DFT results

According to ωB97M-V//r2SCAN+rVV10, the reaction Ru(acac)(CO)2* + H2 → RuH(CO)2* + Hacac on β-Si3N4(0001) with 6.0 OH and 6.0 NH per nm², carrying the product of O-H* + Ru(acac)2(CO)2 → O-Ru(acac)(CO)2* + Hacac (1.50 nm² of surface per supercell) (remark: not checked against measurements; the precursor's own reaction is doubtful; the slab has a lower form) has an activation barrier from the adsorbed state of 0.92 eV, a transition-state energy referenced to the reactants at infinite separation of 0.52 eV, a ΔE_rxn (separated reactants → adsorbed products) of -0.55 eV, an energy of the separated products relative to the separated reactants of 0.72 eV and a ΔE_des (gaseous product) of 1.28 eV.
At the ωB97M-V//r2SCAN+rVV10 level, the reaction OH* + BuSH → SBu* + H2O (BuSH = butanethiol) on hydroxylated m-HfO2(-111) (2.3 terminal OH/nm², 2.3 bridging OH/nm²) (1.31 nm² of surface per supercell) (remark: r2SCAN+rVV10 missed its lab check on barriers; a lower path may exist) shows an activation barrier from the adsorbed state of 0.48 eV and a transition-state energy referenced to the reactants at infinite separation of -0.79 eV.
According to rev-vdW-DF2//r2SCAN+rVV10, the reaction C6H6O3P* + H* → PhPO3H2 at a full inhibitor layer of phenylphosphonic acid (bound by PhPO3H2 + OH* → PC6H6O3* + H2O; 3.4 per nm²) on a-SiO2 with an OH site density of 4.1 sites/nm² (1.45 nm² of surface per supercell) (remark: r2SCAN+rVV10 missed its lab check on layers' densities and losses; one patch of a glass that a learned potential made; the saddle may be that of another motion; the slab has a lower form) has an activation energy barrier of 2.21 eV.
According to RPBE//r2SCAN+rVV10, the reaction C4H12NSi* → CH3* + C3H9NSi* at a full inhibitor layer of bis(dimethylamino)dimethylsilane (bound by SiMe2(NMe2)2 → SiC4H12N* + C2H6N*; 1.1 per nm²) on bare TiN(100) surface (1.78 nm² of surface per supercell) (remark: r2SCAN+rVV10 missed its lab check on layers' densities and losses) has an activation energy barrier of 1.90 eV.
At the optB88-vdW//r2SCAN+rVV10 level, the reaction Cu(dmap)2 → Cu(dmap)* + dmap* (Cu(dmap)2 = bis(1-dimethylamino-2-propoxo)copper) on clean (0001) facet of Ru (1.57 nm² of surface per supercell) (remark: r2SCAN+rVV10 missed its lab check on barriers; a higher saddle may lie on the way; the adsorbed molecule has a nearly broken bond) shows an activation barrier from the adsorbed state of 1.18 eV.
At the RPBE//r2SCAN+rVV10 level, the reaction MoF6 → MoF5* + F* on Mo(110), with half a layer of O in threefold hollows (2×1) (1.12 nm² cell) (remark: r2SCAN+rVV10 missed its lab check on barriers; from a constrained structure, not a true saddle; includes a rearrangement of the surface; its electronic state is in doubt) shows an activation barrier from the adsorbed state of 0.56 eV.
According to rev-vdW-DF2//r2SCAN+rVV10, the reaction C2H5S2* → C2H5S* + S* at a full inhibitor layer of 1,2-ethanedithiol (bound by ethanedithiol → C2H5S2* + ½ H2; 3.4 per nm²) on clean (110) facet of W (1.48 nm² of surface per supercell) (remark: r2SCAN+rVV10 missed its lab check on layers' densities and losses) has an activation energy barrier of 0.21 eV.
At the r2SCAN+rVV10 level, the reaction Cl* + Hf(NEtMe)4 → NEtMe* + HfCl(NEtMe)3 (Hf(NEtMe)4 = tetrakis(ethylmethylamido)hafnium) on Si(100) (2×1) reconstructed surface with every dimer atom capped by one Cl (1.18 nm² of surface per supercell) (remark: this method missed its lab check on barriers; a lower path may exist; an electron probably moves on adsorption; crowded by its periodic images) shows an activation barrier from the adsorbed state of 1.35 eV.